Relaxed structures from a DFT study of the intrinsic stacking fault on (111) in a random zinc-blende Cd0.75Hg0.25Te alloy

They can include metastable forms and reference structures, such as a clean host or a free molecule. Learned potentials proposed many of the starting structures, and made any amorphous part.

The alloy (54 Cd, 18 Hg and 72 Te atoms), relaxed in r2SCAN:
144
Lattice="13.919 -8.0361 0 0 16.0723 0 2.3198 1.3394 22.7487" pbc="T T T"
Cd 9.282 -2.676 0.474
Hg 13.917 -2.676 0.469
Cd 2.32 1.341 0.472
Cd 6.961 1.337 0.471
Cd 11.597 1.343 0.472
Cd 4.639 5.358 0.475
Cd 9.28 5.354 0.473
Cd 13.919 5.357 0.473
Hg 2.32 9.378 0.469
Hg 6.962 9.373 0.477
Cd 11.607 9.378 0.475
Cd 4.639 13.393 0.474
Te 9.277 -2.678 3.314
Te 13.917 -2.671 3.315
Te 2.326 1.334 3.311
Te 6.959 1.338 3.313
Te 11.59 1.336 3.31
Te 4.639 5.357 3.314
Te 9.278 5.357 3.315
Te 13.917 5.364 3.311
Te 2.319 9.371 3.313
Te 6.966 9.371 3.323
Te 11.593 9.371 3.314
Te 4.64 13.4 3.313
Hg 13.92 -5.355 4.262
Cd 6.959 -1.34 4.266
Cd 11.596 -1.34 4.264
Cd 4.639 2.678 4.263
Cd 9.276 2.679 4.266
Hg 13.918 2.678 4.262
Cd 2.321 6.693 4.264
Cd 6.957 6.692 4.268
Cd 11.598 6.695 4.267
Hg 4.639 10.714 4.265
Cd 9.283 10.719 4.267
Cd 2.318 14.731 4.266
Te 13.92 -5.357 7.113
Te 6.959 -1.339 7.111
Te 11.594 -1.337 7.109
Te 4.645 2.682 7.108
Te 9.279 2.678 7.111
Te 13.918 2.679 7.118
Te 2.325 6.7 7.109
Te 6.959 6.696 7.114
Te 11.598 6.69 7.111
Te 4.639 10.715 7.122
Te 9.274 10.719 7.112
Te 2.318 14.726 7.109
Cd 9.28 -2.679 8.064
Hg 13.92 -2.678 8.069
Hg 2.321 1.339 8.066
Cd 6.959 1.338 8.062
Cd 11.599 1.339 8.062
Cd 4.64 5.358 8.063
Cd 9.278 5.358 8.061
Cd 13.916 5.359 8.064
Cd 2.317 9.375 8.064
Cd 6.961 9.374 8.062
Hg 11.599 9.376 8.069
Cd 4.64 13.397 8.062
Te 9.28 -2.673 10.908
Te 13.918 -2.678 10.922
Te 2.321 1.339 10.918
Te 6.96 1.339 10.908
Te 11.599 1.341 10.908
Te 4.631 5.354 10.908
Te 9.276 5.353 10.907
Te 13.925 5.353 10.908
Te 2.32 9.376 10.911
Te 6.958 9.378 10.908
Te 11.604 9.374 10.917
Te 4.641 13.392 10.908
Cd 13.922 -5.359 11.86
Cd 6.958 -1.341 11.853
Cd 11.598 -1.336 11.857
Cd 4.643 2.677 11.856
Cd 9.278 2.678 11.857
Cd 13.918 2.677 11.858
Cd 2.32 6.7 11.859
Hg 6.956 6.697 11.862
Hg 11.598 6.693 11.865
Cd 4.641 10.716 11.857
Hg 9.282 10.714 11.864
Cd 2.321 14.732 11.853
Te 13.919 -5.353 14.699
Te 6.968 -1.338 14.692
Te 11.601 -1.338 14.698
Te 4.64 2.687 14.695
Te 9.279 2.679 14.696
Te 13.919 2.678 14.698
Te 2.319 6.697 14.699
Te 6.959 6.697 14.709
Te 11.596 6.692 14.708
Te 4.634 10.711 14.695
Te 9.286 10.712 14.707
Te 2.324 14.727 14.693
Cd 11.6 -4.015 15.646
Hg 4.644 0 15.643
Cd 9.282 0.001 15.645
Cd 13.919 0.001 15.644
Cd 2.319 4.017 15.647
Cd 6.962 4.017 15.645
Cd 11.599 4.013 15.645
Cd 4.638 8.037 15.646
Cd 9.279 8.035 15.645
Hg 13.924 8.032 15.649
Cd 2.32 12.053 15.647
Hg 6.959 12.054 15.648
Te 11.601 -4.014 18.484
Te 4.64 0.001 18.492
Te 9.278 0.009 18.483
Te 13.917 0 18.485
Te 2.318 4.019 18.486
Te 6.951 4.015 18.484
Te 11.603 4.014 18.485
Te 4.639 8.036 18.486
Te 9.276 8.04 18.486
Te 13.927 8.033 18.494
Te 2.318 12.054 18.485
Te 6.953 12.052 18.494
Hg 9.278 -2.676 19.437
Cd 13.92 -2.677 19.433
Cd 2.323 1.344 19.433
Cd 6.96 1.339 19.435
Cd 11.598 1.338 19.435
Cd 4.636 5.36 19.433
Hg 9.277 5.358 19.434
Cd 13.917 5.355 19.435
Cd 2.319 9.374 19.426
Cd 6.959 9.375 19.435
Hg 11.601 9.376 19.436
Cd 4.635 13.395 19.43
Te 9.28 -2.675 22.283
Te 13.912 -2.682 22.272
Te 2.323 1.341 22.275
Te 6.961 1.34 22.275
Te 11.6 1.339 22.274
Te 4.645 5.356 22.272
Te 9.28 5.357 22.283
Te 13.921 5.359 22.274
Te 2.313 9.382 22.266
Te 6.962 9.372 22.273
Te 11.609 9.372 22.282
Te 4.64 13.404 22.27

The alloy (54 Cd, 18 Hg and 72 Te atoms), relaxed in r2SCAN:
144
Lattice="13.919 -8.0361 0 0 16.0723 0 -2.3198 1.3394 22.7486" pbc="T T T"
Cd 11.605 -6.694 0.475
Cd 9.279 -2.676 0.475
Cd 2.318 1.342 0.471
Cd 6.958 1.338 0.471
Cd 11.595 1.343 0.472
Hg -0.004 5.36 0.468
Cd 4.636 5.358 0.475
Cd 9.279 5.354 0.473
Hg 2.317 9.377 0.47
Hg 6.96 9.373 0.479
Cd -0.002 13.394 0.472
Cd 4.636 13.393 0.474
Te 4.64 -2.671 3.312
Te 9.278 -2.678 3.315
Te 2.328 1.335 3.31
Te 6.96 1.34 3.312
Te 11.591 1.336 3.31
Te 0 5.366 3.314
Te 4.64 5.357 3.315
Te 9.28 5.357 3.314
Te 2.32 9.371 3.314
Te 6.966 9.372 3.326
Te 11.596 9.372 3.314
Te 0 13.401 3.311
Cd 9.284 -5.353 4.264
Cd 6.961 -1.339 4.264
Cd 11.595 -1.34 4.264
Hg 0.003 2.681 4.263
Cd 4.64 2.679 4.265
Cd 9.278 2.68 4.266
Cd 2.322 6.693 4.266
Cd 6.959 6.692 4.267
Cd 11.599 6.696 4.266
Hg -0.001 10.715 4.261
Hg 4.639 10.715 4.266
Cd 2.319 14.731 4.268
Te 9.281 -5.357 7.11
Te 2.319 -1.34 7.111
Te 6.955 -1.335 7.109
Te 11.604 -1.337 7.109
Te 0.006 2.681 7.116
Te 4.64 2.678 7.11
Te 9.28 2.678 7.111
Te 2.32 6.696 7.112
Te 6.96 6.69 7.112
Te 11.599 6.69 7.11
Te -0.001 10.715 7.117
Te 4.635 10.719 7.12
Hg 11.602 -6.698 8.069
Cd 4.64 -2.676 8.063
Hg 9.279 -2.678 8.069
Cd 2.323 1.337 8.062
Cd 6.961 1.341 8.062
Cd 11.597 1.338 8.062
Cd 0.001 5.359 8.064
Cd 4.64 5.359 8.061
Cd 9.279 5.357 8.064
Cd 2.32 9.372 8.062
Hg 6.959 9.377 8.069
Cd 0 13.395 8.063
Te 11.6 -6.698 10.92
Te 4.64 -2.673 10.908
Te 9.277 -2.678 10.921
Te 2.32 1.338 10.908
Te 6.958 1.341 10.908
Te 11.599 1.34 10.908
Te -0.009 5.354 10.908
Te 4.636 5.353 10.907
Te 9.284 5.353 10.908
Te 2.317 9.378 10.908
Te 6.963 9.373 10.917
Te 0.001 13.392 10.908
Cd 9.281 -5.358 11.859
Cd 6.957 -1.337 11.857
Cd 11.598 -1.336 11.858
Cd 0.003 2.677 11.857
Cd 4.638 2.677 11.857
Cd 9.278 2.676 11.857
Hg 2.317 6.697 11.863
Hg 6.957 6.692 11.865
Cd 11.6 6.695 11.854
Cd 0 10.715 11.857
Hg 4.642 10.713 11.865
Cd 2.318 14.73 11.853
Te 9.278 -5.353 14.699
Te 2.327 -1.338 14.692
Te 6.96 -1.338 14.698
Te 11.597 -1.339 14.699
Te -0.001 2.687 14.696
Te 4.638 2.679 14.697
Te 9.279 2.678 14.697
Te 2.318 6.697 14.709
Te 6.955 6.692 14.708
Te 11.602 6.69 14.693
Te -0.007 10.711 14.695
Te 4.645 10.712 14.708
Cd 6.96 -4.015 15.646
Cd 11.598 -4.019 15.647
Hg 0.004 0 15.643
Cd 4.642 0 15.645
Cd 9.279 0 15.644
Cd 2.322 4.017 15.645
Cd 6.959 4.013 15.645
Cd 11.598 4.016 15.647
Cd -0.003 8.036 15.645
Cd 4.639 8.035 15.646
Hg 9.283 8.033 15.648
Hg 2.319 12.054 15.649
Te 6.964 -4.014 18.485
Te 11.6 -4.017 18.486
Te 0.003 0.001 18.492
Te 4.641 0.009 18.483
Te 9.28 0 18.485
Te 2.314 4.015 18.484
Te 6.966 4.014 18.485
Te 11.6 4.017 18.485
Te 0.002 8.036 18.486
Te 4.639 8.04 18.486
Te 9.29 8.033 18.494
Te 2.316 12.052 18.494
Cd 11.605 -6.692 19.432
Hg 4.64 -2.677 19.438
Cd 9.282 -2.677 19.433
Cd 2.323 1.339 19.435
Cd 6.961 1.338 19.435
Cd 11.601 1.338 19.426
Cd -0.001 5.36 19.433
Hg 4.64 5.358 19.434
Cd 9.28 5.355 19.435
Cd 2.321 9.375 19.436
Hg 6.964 9.376 19.437
Cd -0.002 13.395 19.43
Te 11.6 -6.696 22.274
Te 4.638 -2.675 22.284
Te 9.269 -2.682 22.271
Te 2.319 1.34 22.274
Te 6.957 1.34 22.274
Te 11.589 1.345 22.266
Te 0.003 5.356 22.271
Te 4.638 5.358 22.283
Te 9.279 5.359 22.274
Te 2.32 9.372 22.273
Te 6.966 9.373 22.282
Te -0.002 13.403 22.27

The alloy (54 Cd, 18 Hg and 72 Te atoms), relaxed in r2SCAN:
144
Lattice="13.919 -8.0361 0 0 16.0723 0 0 -2.6787 22.7485" pbc="T T T"
Cd 11.606 -6.696 0.475
Cd 4.638 -2.682 0.474
Cd 9.28 -2.678 0.474
Hg 13.916 -2.679 0.468
Cd 2.319 1.339 0.472
Cd 6.958 1.335 0.472
Cd 11.596 1.34 0.472
Cd 4.638 5.355 0.475
Cd 9.279 5.352 0.475
Hg 2.32 9.375 0.469
Hg 6.962 9.371 0.477
Cd -0.001 13.391 0.474
Te 11.595 -6.699 3.314
Te 4.64 -2.672 3.313
Te 9.278 -2.677 3.313
Te 2.326 1.335 3.31
Te 6.958 1.339 3.314
Te 11.591 1.335 3.31
Te 0 5.367 3.314
Te 4.64 5.357 3.315
Te 9.279 5.357 3.316
Te 2.321 9.371 3.313
Te 6.967 9.372 3.323
Te -0.001 13.4 3.313
Cd 9.284 -5.352 4.266
Cd 2.318 -1.342 4.267
Cd 6.96 -1.339 4.266
Cd 11.596 -1.34 4.265
Hg 0.002 2.683 4.262
Cd 4.639 2.679 4.266
Cd 9.277 2.68 4.265
Cd 2.323 6.694 4.266
Cd 6.959 6.692 4.267
Cd 11.599 6.696 4.264
Hg 0 10.715 4.26
Hg 4.64 10.715 4.265
Te 9.275 -5.352 7.111
Te 2.324 -1.336 7.11
Te 6.96 -1.339 7.111
Te 11.599 -1.341 7.111
Te 0.005 2.682 7.116
Te 4.639 2.68 7.111
Te 9.279 2.673 7.109
Te 2.32 6.697 7.111
Te 6.954 6.701 7.112
Te 11.6 6.7 7.11
Te -0.001 10.709 7.114
Te 4.64 10.717 7.121
Hg 11.599 -6.693 8.071
Cd 4.639 -2.676 8.063
Cd 9.28 -2.677 8.065
Cd 2.322 1.339 8.063
Cd 6.958 1.341 8.059
Cd 11.596 1.338 8.061
Cd 0 5.36 8.064
Cd 4.641 5.357 8.062
Hg 9.28 5.357 8.067
Cd 2.321 9.375 8.062
Cd 6.962 9.376 8.064
Hg -0.001 13.391 8.067
Te 11.597 -6.697 10.923
Te 4.64 -2.679 10.91
Te 9.279 -2.677 10.91
Te 2.311 1.336 10.907
Te 6.956 1.334 10.905
Te 11.605 1.335 10.907
Te 0 5.357 10.91
Te 4.637 5.359 10.907
Te 9.283 5.355 10.915
Te 2.32 9.373 10.909
Te 6.96 9.38 10.908
Te 0.001 13.392 10.92
Cd 9.277 -5.355 11.858
Cd 2.323 -1.341 11.857
Cd 6.958 -1.34 11.858
Cd 11.598 -1.341 11.857
Cd -0.001 2.682 11.859
Hg 4.637 2.679 11.861
Hg 9.277 2.675 11.863
Cd 2.32 6.696 11.857
Hg 6.962 6.694 11.864
Cd 11.601 6.694 11.859
Cd 0 10.714 11.854
Cd 4.637 10.713 11.854
Te 9.28 -5.357 14.698
Te 2.319 -1.331 14.696
Te 6.959 -1.34 14.697
Te 11.599 -1.34 14.697
Te -0.001 2.678 14.699
Te 4.639 2.678 14.708
Te 9.276 2.673 14.706
Te 2.314 6.692 14.695
Te 6.965 6.693 14.707
Te 11.598 6.7 14.699
Te 0.004 10.707 14.694
Te 4.647 10.715 14.692
Cd 13.917 -8.038 15.647
Cd 6.962 -4.018 15.645
Cd 11.599 -4.018 15.644
Cd 4.642 -0.002 15.645
Cd 9.279 -0.005 15.645
Cd 2.318 4.018 15.645
Cd 6.959 4.016 15.645
Hg 11.603 4.014 15.648
Cd 0 8.034 15.647
Hg 4.639 8.036 15.648
Cd 9.28 8.038 15.646
Hg 2.323 12.054 15.643
Te 6.96 -4.006 18.483
Te 11.598 -4.016 18.485
Te -0.001 0.003 18.486
Te 4.633 -0.001 18.485
Te 9.285 -0.001 18.485
Te 2.321 4.02 18.486
Te 6.958 4.024 18.485
Te 11.608 4.017 18.494
Te 0 8.038 18.486
Te 4.635 8.037 18.494
Te 9.283 8.042 18.484
Te 2.321 12.058 18.492
Cd 11.601 -6.693 19.433
Cd 4.641 -2.676 19.435
Cd 9.28 -2.677 19.435
Cd 2.318 1.344 19.433
Hg 6.959 1.342 19.435
Cd 11.598 1.339 19.436
Cd 0.001 5.358 19.426
Cd 4.64 5.359 19.434
Hg 9.283 5.36 19.437
Cd 2.317 9.379 19.43
Hg 6.959 9.38 19.437
Cd 0.004 13.4 19.433
Te 11.591 -6.703 22.271
Te 4.639 -2.681 22.275
Te 9.278 -2.681 22.274
Te 13.911 -2.675 22.266
Te 2.324 1.336 22.271
Te 6.959 1.336 22.283
Te 11.6 1.339 22.275
Te 4.642 5.35 22.272
Te 9.288 5.351 22.282
Te 2.319 9.382 22.271
Te 6.959 9.377 22.282
Te 0.002 13.392 22.275

The alloy (54 Cd, 18 Hg and 72 Te atoms), relaxed in r2SCAN:
144
Lattice="13.919 -8.0361 0 0 16.0723 0 -2.3198 1.3394 22.7485" pbc="T T T"
Cd 11.607 -6.695 0.474
Cd 9.282 -2.677 0.473
Cd 2.32 1.34 0.472
Cd 6.961 1.336 0.471
Cd 11.598 1.341 0.473
Hg -0.002 5.358 0.468
Cd 4.639 5.356 0.475
Cd 9.281 5.353 0.473
Hg 2.32 9.375 0.472
Hg 6.963 9.372 0.479
Cd 0 13.392 0.474
Cd 4.639 13.391 0.475
Te 4.64 -2.673 3.314
Te 9.277 -2.677 3.314
Te 2.325 1.336 3.31
Te 6.958 1.34 3.313
Te 11.59 1.338 3.311
Te -0.003 5.366 3.315
Te 4.638 5.357 3.315
Te 9.278 5.358 3.315
Te 2.319 9.373 3.316
Te 6.965 9.372 3.325
Te 11.595 9.374 3.312
Te -0.002 13.402 3.312
Cd 9.284 -5.353 4.26
Cd 6.959 -1.338 4.262
Cd 11.595 -1.339 4.259
Hg 0.001 2.683 4.261
Cd 4.639 2.679 4.26
Cd 9.276 2.681 4.261
Cd 2.32 6.694 4.262
Cd 6.958 6.693 4.262
Cd 11.597 6.698 4.26
Hg -0.001 10.716 4.261
Hg 4.639 10.715 4.266
Cd 2.318 14.732 4.262
Te 9.275 -5.354 7.098
Te 2.33 -1.344 7.099
Te 6.961 -1.338 7.101
Te 11.599 -1.329 7.098
Te 0.004 2.681 7.106
Te 4.639 2.677 7.1
Te 9.279 2.678 7.101
Te 2.318 6.696 7.102
Te 6.952 6.691 7.101
Te 11.6 6.69 7.098
Te -0.001 10.716 7.11
Te 4.64 10.715 7.116
Cd 6.96 -4.015 8.054
Hg 11.599 -4.016 8.052
Hg 0.002 -0.002 8.051
Cd 4.642 0.001 8.054
Cd 9.278 0.001 8.054
Cd 2.324 4.02 8.053
Cd 6.959 4.015 8.052
Cd 11.596 4.016 8.055
Cd 0.001 8.035 8.053
Cd 4.638 8.034 8.05
Hg 9.279 8.035 8.052
Cd 2.319 12.054 8.054
Te 6.966 -4.014 10.899
Te 11.599 -4.019 10.907
Te 0 -0.001 10.906
Te 4.639 0 10.899
Te 9.279 -0.001 10.899
Te 2.321 4.012 10.898
Te 6.96 4.009 10.897
Te 11.598 4.016 10.9
Te -0.007 8.039 10.898
Te 4.639 8.034 10.897
Te 9.282 8.038 10.904
Te 2.315 12.055 10.9
Cd 2.32 -1.341 11.848
Cd 0.002 2.679 11.85
Cd 11.599 6.695 11.847
Cd 6.958 -1.339 11.851
Cd 11.598 -1.341 11.852
Cd 4.641 2.678 11.852
Cd 9.28 2.677 11.852
Hg 2.317 6.697 11.856
Hg 6.961 6.694 11.857
Cd 0 10.715 11.853
Hg 4.64 10.714 11.856
Cd 9.279 10.713 11.852
Te 9.278 -5.356 14.697
Te 2.326 -1.339 14.694
Te 6.959 -1.338 14.696
Te 11.597 -1.341 14.698
Te -0.001 2.685 14.696
Te 4.638 2.679 14.697
Te 9.28 2.679 14.697
Te 2.317 6.696 14.708
Te 6.956 6.693 14.706
Te 11.602 6.692 14.694
Te -0.005 10.712 14.697
Te 4.643 10.713 14.705
Cd 6.959 -4.016 15.644
Cd 11.596 -4.021 15.646
Hg 0.003 -0.001 15.649
Cd 4.641 0.001 15.645
Cd 9.278 0.001 15.642
Cd 2.32 4.016 15.645
Cd 6.959 4.014 15.645
Cd 11.6 4.018 15.647
Cd -0.003 8.036 15.645
Cd 4.638 8.035 15.644
Hg 9.283 8.033 15.654
Hg 2.32 12.054 15.654
Te 6.962 -4.013 18.482
Te 11.598 -4.016 18.485
Te 0.001 0.002 18.496
Te 4.64 0.01 18.483
Te 9.278 0.001 18.483
Te 2.312 4.016 18.484
Te 6.965 4.016 18.484
Te 11.599 4.019 18.485
Te 0 8.037 18.486
Te 4.636 8.041 18.484
Te 9.287 8.034 18.496
Te 2.315 12.053 18.497
Cd 11.603 -6.69 19.434
Hg 4.64 -2.675 19.438
Cd 9.28 -2.676 19.431
Cd 2.322 1.341 19.436
Cd 6.96 1.339 19.434
Cd 11.599 1.339 19.426
Cd -0.003 5.361 19.432
Hg 4.639 5.359 19.434
Cd 9.278 5.355 19.436
Cd 2.319 9.375 19.436
Hg 6.961 9.378 19.436
Cd -0.004 13.395 19.433
Te 11.603 -6.697 22.275
Te 4.641 -2.676 22.283
Te 9.272 -2.683 22.27
Te 2.322 1.338 22.276
Te 6.96 1.338 22.274
Te 11.593 1.344 22.266
Te 0.006 5.355 22.271
Te 4.641 5.356 22.283
Te 9.282 5.358 22.275
Te 2.323 9.369 22.274
Te 6.969 9.371 22.281
Te 0.001 13.401 22.273

The alloy (54 Cd, 18 Hg and 72 Te atoms), relaxed in r2SCAN:
144
Lattice="13.919 -8.0361 0 0 16.0723 0 0 -2.6787 22.7484" pbc="T T T"
Cd 11.606 -6.693 0.473
Cd 4.638 -2.679 0.475
Cd 9.281 -2.675 0.473
Hg 13.916 -2.676 0.468
Cd 2.319 1.342 0.472
Cd 6.96 1.339 0.473
Cd 11.597 1.344 0.473
Cd 4.638 5.358 0.475
Cd 9.279 5.355 0.473
Hg 2.319 9.378 0.472
Hg 6.961 9.374 0.478
Cd -0.001 13.394 0.473
Te 11.596 -6.7 3.312
Te 4.641 -2.675 3.314
Te 9.279 -2.679 3.313
Te 2.326 1.333 3.311
Te 6.96 1.338 3.314
Te 11.592 1.336 3.311
Te 0 5.364 3.314
Te 4.639 5.354 3.315
Te 9.279 5.356 3.315
Te 2.32 9.37 3.316
Te 6.966 9.37 3.325
Te -0.001 13.399 3.312
Cd 9.285 -5.354 4.26
Cd 2.318 -1.343 4.261
Cd 6.961 -1.341 4.261
Cd 11.597 -1.341 4.259
Hg 0.002 2.68 4.261
Cd 4.639 2.676 4.262
Cd 9.278 2.679 4.263
Cd 2.322 6.692 4.262
Cd 6.958 6.691 4.262
Cd 11.598 6.696 4.26
Hg 0.001 10.714 4.261
Hg 4.64 10.713 4.265
Te 9.274 -5.352 7.098
Te 2.328 -1.344 7.099
Te 6.96 -1.339 7.101
Te 11.6 -1.328 7.097
Te 0.004 2.682 7.105
Te 4.638 2.678 7.102
Te 9.278 2.679 7.103
Te 2.319 6.698 7.101
Te 6.951 6.693 7.101
Te 11.599 6.691 7.098
Te -0.001 10.716 7.111
Te 4.64 10.715 7.115
Cd 6.958 4.016 8.049
Cd 6.96 -4.014 8.056
Hg 11.598 -4.014 8.051
Hg 0.001 -0.001 8.051
Cd 4.641 0.002 8.052
Cd 9.277 0.001 8.052
Cd 2.324 4.02 8.053
Cd 11.595 4.017 8.055
Cd 0.001 8.036 8.054
Cd 4.639 8.035 8.055
Hg 9.279 8.037 8.05
Cd 2.318 12.055 8.056
Te 6.958 -4.018 10.901
Te 11.599 -4.018 10.907
Te -0.001 0 10.906
Te 4.64 -0.006 10.897
Te 9.279 -0.009 10.896
Te 2.313 4.022 10.898
Te 6.959 4.018 10.896
Te 11.602 4.02 10.899
Te 0 8.036 10.899
Te 4.635 8.037 10.9
Te 9.285 8.04 10.902
Te 2.319 12.055 10.902
Cd 2.319 -1.339 11.85
Cd 13.917 2.679 11.848
Cd 4.638 10.713 11.849
Cd 9.277 -5.354 11.851
Cd 6.959 -1.339 11.852
Cd 11.601 -1.338 11.851
Cd 0.001 2.678 11.852
Hg 4.639 2.679 11.855
Hg 9.278 2.675 11.855
Cd 2.321 6.697 11.853
Hg 6.963 6.698 11.856
Cd 11.599 6.694 11.851
Te 9.279 -5.357 14.697
Te 13.918 -5.36 14.698
Te 2.319 -1.334 14.695
Te 6.959 -1.339 14.697
Te 11.6 -1.339 14.697
Te 4.638 2.677 14.707
Te 9.277 2.675 14.704
Te 2.315 6.693 14.697
Te 6.963 6.694 14.706
Te 11.598 6.698 14.697
Te 0.004 10.709 14.694
Te 4.646 10.715 14.695
Cd 13.916 -8.04 15.646
Cd 6.961 -4.018 15.645
Cd 11.599 -4.018 15.643
Cd 4.641 -0.003 15.644
Cd 9.279 -0.004 15.644
Cd 2.317 4.017 15.645
Cd 6.959 4.016 15.643
Cd 0.001 8.035 15.647
Cd 9.28 8.037 15.645
Hg 2.323 12.053 15.649
Hg 11.603 4.013 15.652
Hg 4.64 8.035 15.655
Te 6.96 -4.008 18.483
Te 11.599 -4.017 18.484
Te -0.001 0.001 18.485
Te 4.632 -0.003 18.484
Te 9.285 -0.003 18.484
Te 2.321 4.018 18.486
Te 6.957 4.022 18.484
Te 11.608 4.014 18.495
Te 0 8.036 18.486
Te 4.635 8.034 18.498
Te 9.282 8.04 18.483
Te 2.321 12.056 18.496
Cd 11.601 -6.694 19.432
Cd 4.642 -2.678 19.436
Cd 9.28 -2.679 19.434
Cd 2.317 1.342 19.432
Hg 6.959 1.34 19.434
Cd 11.599 1.336 19.435
Cd 0.001 5.356 19.426
Cd 4.64 5.356 19.436
Hg 9.282 5.359 19.436
Cd 2.316 9.376 19.432
Hg 6.96 9.379 19.438
Cd 0.003 13.399 19.434
Te 11.591 -6.699 22.27
Te 4.64 -2.677 22.276
Te 9.279 -2.677 22.274
Te 13.911 -2.672 22.266
Te 2.324 1.339 22.271
Te 6.959 1.34 22.283
Te 11.6 1.342 22.275
Te 4.641 5.354 22.274
Te 9.287 5.355 22.281
Te 2.319 9.386 22.273
Te 6.959 9.381 22.283
Te 0.002 13.395 22.275

The alloy (54 Cd, 18 Hg and 72 Te atoms), relaxed in r2SCAN:
144
Lattice="13.919 -8.0361 0 0 16.0723 0 2.3198 1.3394 22.7489" pbc="T T T"
Cd 9.28 -2.677 0.474
Hg 13.914 -2.678 0.468
Cd 2.318 1.34 0.471
Cd 6.958 1.336 0.472
Cd 11.595 1.342 0.472
Cd 4.636 5.356 0.475
Cd 9.278 5.353 0.473
Cd 13.917 5.356 0.474
Hg 2.317 9.376 0.471
Hg 6.96 9.372 0.479
Cd 11.605 9.377 0.474
Cd 4.637 13.391 0.475
Te 9.28 -2.677 3.314
Te 13.919 -2.669 3.314
Te 2.328 1.335 3.31
Te 6.961 1.34 3.313
Te 11.593 1.339 3.31
Te 4.64 5.357 3.314
Te 9.28 5.359 3.315
Te 13.92 5.366 3.312
Te 2.322 9.373 3.315
Te 6.969 9.373 3.325
Te 11.598 9.374 3.313
Te 4.643 13.399 3.314
Hg 13.923 -5.353 4.26
Cd 6.962 -1.338 4.262
Cd 11.598 -1.338 4.258
Cd 4.641 2.679 4.26
Cd 9.279 2.681 4.261
Hg 13.921 2.68 4.26
Cd 2.323 6.694 4.261
Cd 6.959 6.693 4.261
Cd 11.6 6.699 4.261
Hg 4.641 10.714 4.265
Cd 9.287 10.72 4.262
Cd 2.321 14.731 4.261
Te 13.924 -5.355 7.104
Te 6.961 -1.339 7.102
Te 11.599 -1.327 7.097
Te 4.638 2.677 7.1
Te 9.277 2.679 7.1
Te 13.918 2.679 7.11
Te 2.317 6.697 7.101
Te 6.949 6.691 7.1
Te 11.6 6.69 7.099
Te 4.64 10.714 7.114
Te 9.274 10.719 7.101
Te 2.33 14.727 7.099
Hg 11.599 -4.015 8.05
Hg 9.278 8.035 8.049
Cd 4.642 0.001 8.054
Cd 9.277 0.001 8.053
Cd 13.92 0 8.054
Cd 2.323 4.02 8.054
Cd 6.958 4.016 8.052
Cd 11.596 4.017 8.053
Cd 4.637 8.034 8.053
Hg 13.92 8.034 8.051
Cd 2.318 12.054 8.054
Cd 6.96 12.057 8.056
Te 11.605 -4.015 10.903
Te 4.639 0 10.899
Te 9.277 -0.001 10.898
Te 13.918 -0.001 10.9
Te 2.321 4.018 10.899
Te 6.959 4.012 10.897
Te 11.598 4.01 10.898
Te 4.632 8.038 10.899
Te 9.277 8.035 10.9
Te 13.921 8.037 10.904
Te 2.318 12.052 10.901
Te 6.954 12.054 10.901
Cd 6.958 -1.342 11.848
Cd 2.32 14.732 11.846
Cd 13.921 -5.359 11.851
Cd 11.596 -1.337 11.85
Cd 4.64 2.678 11.85
Cd 9.278 2.678 11.852
Cd 13.918 2.678 11.852
Cd 2.318 6.695 11.854
Hg 6.957 6.697 11.857
Hg 11.597 6.696 11.856
Cd 4.64 10.714 11.853
Hg 9.283 10.714 11.855
Te 13.917 -5.356 14.697
Te 6.966 -1.339 14.694
Te 11.599 -1.339 14.696
Te 4.639 2.685 14.695
Te 9.279 2.679 14.697
Te 13.92 2.679 14.697
Te 2.318 6.695 14.698
Te 6.958 6.696 14.709
Te 11.597 6.693 14.707
Te 4.636 10.712 14.697
Te 9.283 10.713 14.707
Te 2.323 14.728 14.693
Cd 11.599 -4.016 15.645
Hg 4.643 -0.001 15.649
Cd 9.281 0 15.644
Cd 13.919 0 15.643
Cd 2.317 4.014 15.646
Cd 6.961 4.015 15.644
Cd 11.599 4.014 15.645
Cd 4.637 8.036 15.645
Cd 9.279 8.035 15.646
Cd 2.321 12.054 15.647
Hg 13.923 8.032 15.653
Hg 6.96 12.054 15.655
Te 11.603 -4.013 18.483
Te 4.642 0.002 18.495
Te 9.281 0.01 18.483
Te 13.919 0.001 18.484
Te 2.319 4.02 18.485
Te 6.953 4.015 18.484
Te 11.605 4.016 18.485
Te 4.641 8.037 18.486
Te 9.277 8.041 18.486
Te 13.928 8.034 18.496
Te 2.32 12.055 18.485
Te 6.955 12.053 18.498
Hg 9.28 -2.675 19.439
Cd 13.921 -2.676 19.432
Cd 2.324 1.346 19.434
Cd 6.963 1.34 19.436
Cd 11.6 1.339 19.435
Cd 4.637 5.36 19.432
Hg 9.279 5.358 19.435
Cd 13.919 5.355 19.436
Cd 2.321 9.375 19.426
Cd 6.96 9.375 19.436
Hg 11.602 9.378 19.437
Cd 4.636 13.395 19.433
Te 9.278 -2.676 22.284
Te 13.909 -2.684 22.27
Te 2.32 1.339 22.275
Te 6.959 1.338 22.276
Te 11.597 1.338 22.274
Te 4.642 5.354 22.271
Te 9.278 5.356 22.283
Te 13.919 5.358 22.275
Te 2.311 9.38 22.266
Te 6.959 9.37 22.274
Te 11.606 9.371 22.282
Te 4.638 13.401 22.273
